{"compound": "Co3Sn2", "space_group": "Pnma", "system": "wavelength: 555, thickness: 200", "method": "GGA-PBEsol", "CIE b*": 5, "C* (CIE L*C*h)": 5, "planar-surface αs [%]": 45, "daylight transmittance at a film thickness of 200 nm [%]": 0.00, "width of the spectral range with hyperbolic behavior [eV]": 0.00, "polarization-dependent reflectance difference (555 nm) [points]": 7}
{"compound": "PdGe2", "space_group": "Pnnm", "system": "wavelength: 380, thickness: 10", "method": "r2SCAN+rVV10", "CIE b*": -4, "C* (CIE L*C*h)": 4, "planar-surface αs [%]": 42, "daylight transmittance at a film thickness of 10 nm [%]": 18, "width of the spectral range with hyperbolic behavior [eV]": 0.00, "polarization-dependent reflectance difference (380 nm) [points]": 9}
{"compound": "hexagonal AuCaP", "space_group": "P63/mmc, hexagonal", "system": "wavelength: 633, thickness: 10", "method": "GGA-PBEsol", "CIE b*": 4, "C* (CIE L*C*h)": 4, "planar-surface αs [%]": 55, "daylight transmittance at a film thickness of 10 nm [%]": 26, "width of the spectral range with hyperbolic behavior [eV]": 0.00, "polarization-dependent reflectance difference (633 nm) [points]": 1}
{"compound": "rhombohedral La6PdRh3", "space_group": "R3, rhombohedral", "system": "wavelength: 633, thickness: 10", "method": "r²SCAN", "CIE b*": 2, "C* (CIE L*C*h)": 3, "planar-surface αs [%]": 41, "daylight transmittance at a film thickness of 10 nm [%]": 23, "width of the spectral range with hyperbolic behavior [eV]": 0.00, "polarization-dependent reflectance difference (633 nm) [points]": 1}
{"compound": "Tc2Al", "space_group": "I4/mmm", "system": "wavelength: 350, thickness: 10", "method": "GGA-PBEsol", "CIE b*": -8, "C* (CIE L*C*h)": 8, "planar-surface αs [%]": 44, "daylight transmittance at a film thickness of 10 nm [%]": 12, "width of the spectral range with hyperbolic behavior [eV]": 0.00, "polarization-dependent reflectance difference (350 nm) [points]": 10}
{"compound": "TiP", "space_group": "Fm-3m", "system": "wavelength: 633, thickness: 10", "method": "r²SCAN", "CIE b*": 3, "C* (CIE L*C*h)": 5, "planar-surface αs [%]": 46, "daylight transmittance at a film thickness of 10 nm [%]": 32, "width of the spectral range with hyperbolic behavior [eV]": 0.00, "polarization-dependent reflectance difference (633 nm) [points]": 0}
{"compound": "tetragonal La10O3Sn4", "space_group": "I4/mmm, tetragonal", "system": "wavelength: 555, thickness: 200", "method": "GGA-PBEsol", "CIE b*": -1, "C* (CIE L*C*h)": 6, "planar-surface αs [%]": 45, "daylight transmittance at a film thickness of 200 nm [%]": 0.00, "width of the spectral range with hyperbolic behavior [eV]": 0.00, "polarization-dependent reflectance difference (555 nm) [points]": 2}
{"compound": "tetragonal CMn6NZn2", "space_group": "P4/mmm, tetragonal", "system": "wavelength: 633, thickness: 10", "method": "r²SCAN", "CIE b*": 3, "C* (CIE L*C*h)": 3, "planar-surface αs [%]": 51, "daylight transmittance at a film thickness of 10 nm [%]": 26, "width of the spectral range with hyperbolic behavior [eV]": 0.00, "polarization-dependent reflectance difference (633 nm) [points]": 0}